First-principles data

| crystal | symmetry | system | method | electron band mass [m_0] |
|---|---|---|---|---|
| rutile ZnF2 | P42/mnm | +3% uniaxial strain along [001] | PBE+D3 | 0.42 |